First-principles data

WMoS4, freestanding sheet / PBEsol / electron affinity 4.2 eV
tetragonal LiTiO2 [P4/mmm] / CHGNet 0.3.0 (machine-learned potential) / bulk modulus 150 GPa
scandium sesquitelluride (Sc2Te3), freestanding sheet, -1% uniaxial strain along the shortest lattice vector / PBE (remark: doubtful) / electron effective mass 0.48 m_e
InAl5Sb6 [P31m], +2.4% biaxial strain in the (10-10) plane / PBE / volume 32 Å³/atom
hexagonal LaRu2Zn [P6_3/mmc] / MACE-MPA-0 (machine-learned potential) / shear modulus (Hill average) 13.93 GPa / Young's modulus (Hill average) 40.25 GPa / elastic constant C11 153.4 GPa / elastic constant C12 146.7 GPa / elastic constant C13 83.20 GPa / elastic constant C33 164.9 GPa
hexagonal Ca3Ni8Al4 [P6_3mc] / PBE / magnetic moment 0.0 μB/atom
ScAlO3 [R3c] / PBEsol / hole mass (harmonic mean over directions) 1.070 m_e
cubic platinum (Pt) [Fm-3m] / PBE / elastic constant C44 66.54 GPa / Poisson's ratio (Hill average) 0.395 / longitudinal speed of sound in a polycrystal 3.975 km/s / transverse speed of sound in a polycrystal 1.653 km/s / elastic Debye temperature 223.0 K [experimental value: C44 76.5 GPa (fcc), Poisson's ratio 0.39, longitudinal speed of sound 3.96 km/s (polycrystal, 293 K), transverse speed of sound 1.72 km/s, Debye temperature 229 K]